DFT results

formula, symmetry, case, theory, result
Y2PTe, R-3m, "neutral native Y interstitial, 28-atom host supercell", HSE06, mean density of states in a window of roughly ±0.4 eV centred on EF 0.324 states/eV per atom
AuZn5, P-62m, "Al substituting for Zn (next to 3 Au and 9 Zn), 6.67% Al-doped", PBEsol, mean density of states in a window of roughly ±0.4 eV centred on EF 0.199 states/eV per atom
Sc2Zn2Si, C2/m, -, PBEsol, mean density of states in a window of roughly ±0.4 eV centred on EF 0.639 states/eV per atom
AgCuSn, F-43m, "In substituting for Ag, 1 in every 8 substituted", optPBE-vdW, mean density of states in a window of roughly ±0.4 eV centred on EF 0.369 states/eV per atom
Co11Si5, Pm-3m, -, r2SCAN, mean density of states in a window of roughly ±0.4 eV centred on EF 0.538 states/eV per atom; degree of spin polarisation around EF -34.34 %; highest spin magnetic moment among all atomic sites 1.766 μ_B
Ta2Nb2VN5, P-6m2, "neutral native N interstitial, 40-atom host supercell", r²SCAN+D3(BJ)-ATM, mean density of states in a window of roughly ±0.4 eV centred on EF 0.145 states/eV per atom
bcc vanadium metal, -, "substitutional Co, 3.12% Co-doped", vdW-DF3-opt1, mean density of states in a window of roughly ±0.4 eV centred on EF 1.551 states/eV per atom
HfTiSi, P31m, "neutral vacancy on the Hf sublattice, 27-atom host supercell", HSEsol, mean density of states in a window of roughly ±0.4 eV centred on EF 0.525 states/eV per atom
ZnGeSe, P3m1, -, PBEsol, mean density of states in a window of roughly ±0.4 eV centred on EF 0.335 states/eV per atom
AuIn, P63/mmc, "Hg substituting for In, 1 in 16", r2SCAN, mean density of states in a window of roughly ±0.4 eV centred on EF 0.405 states/eV per atom
Ca2PtAu, P4/mmm, "In substituting for Au, 1 in every 8 substituted", BEEF-vdW, mean density of states in a window of roughly ±0.4 eV centred on EF 0.436 states/eV per atom
Ag6ZnGa, P4/mmm, "Cd substituting for Ga, 1 in every 4 substituted", PBEsol+D3(BJ), mean density of states in a window of roughly ±0.4 eV centred on EF 0.297 states/eV per atom
Ag2In3Bi, Fmm2, "neutral Bi-on-In antisite (next to 4 Ag, 3 Bi and 8 In), 36-atom cell", HSE06, mean density of states in a window of roughly ±0.4 eV centred on EF 0.363 states/eV per atom
Ti15AgC16, Im-3m, -, revTPSS, mean density of states in a window of roughly ±0.4 eV centred on EF 0.205 states/eV per atom
ScPd2Ni, P4/mmm, -, PBEsol, mean density of states in a window of roughly ±0.4 eV centred on EF 0.913 states/eV per atom; degree of spin polarisation around EF -18.05 %; G_Hill 74.31 GPa; polycrystalline Young's modulus (Hill) 194.0 GPa; C11 234.5 GPa; C12 128.6 GPa
Hf3NbN4, R-3m, "Bi substituting for Nb, 1 in every 4 substituted", r2SCAN, mean density of states in a window of roughly ±0.4 eV centred on EF 0.312 states/eV per atom
Hf2TiN3, P2_1/m, "Zr substituting for Hf (site 1 of 2), 25% Zr-doped", rMS-RPBEl, mean density of states in a window of roughly ±0.4 eV centred on EF 0.351 states/eV per atom
MgY2AlN, P4/mmm, "O substituting for N, 1 in every 8 substituted", r2SCAN, mean density of states in a window of roughly ±0.4 eV centred on EF 0.247 states/eV per atom
RuPtAl4, R-3m, "neutral Ru-on-Al antisite defect (10-fold site), 24-atom host supercell", PBEsol, mean density of states in a window of roughly ±0.4 eV centred on EF 0.575 states/eV per atom
Pd6S, P-31c, -, LDA, mean density of states in a window of roughly ±0.4 eV centred on EF 0.673 states/eV per atom
Ti3TaC2N2, R-3m, -, BLYP, mean density of states in a window of roughly ±0.4 eV centred on EF 0.387 states/eV per atom
Ta2Se, P4/nmm, "Ca substituting for Ta (13-fold site), 1 in 16", HSE06+D3(BJ), mean density of states in a window of roughly ±0.4 eV centred on EF 0.308 states/eV per atom
LuTi2Ir2, Fmmm, -, r2SCAN, mean density of states in a window of roughly ±0.4 eV centred on EF 0.808 states/eV per atom; G_Hill 35.30 GPa; polycrystalline Young's modulus (Hill) 98.65 GPa; Voigt-Reuss-Hill Poisson ratio ν_VRH 0.397; polycrystalline longitudinal elastic wave velocity vl 4.237 km s⁻¹; transverse sound velocity vt of the polycrystalline aggregate 1.749 km s⁻¹
Sc6Ru4Ir, Imm2, -, r²SCAN+SOC, mean density of states in a window of roughly ±0.4 eV centred on EF 0.591 states/eV per atom; energy relative to the composition-weighted average of Sc6Ir5 and Sc6Ru5 in their Immm forms 1.874 meV atom⁻¹